DFT results

Crystal	Space group	System	Theory	net Bader charge on Sn in the ground state [e]	Defect-induced change in the Bader charge on tin [e]
rutile SnO2	P42/mnm	Sc on Sn's site, charge -1, atom: Sn with 6 O at 2.04 to 2.08 Å, 3.2 Å from the defect	r²SCAN	2.57	-0.01